melt-quenched amorphous 29.9Al2O3·49.4ZrO2·20.8HfO2 was studied in r2SCAN+rVV10 (remark: a learned potential made the glass), where its high-frequency relative permittivity (ε∞) equals 3.96 and its zero-frequency dielectric constant equals 16.9.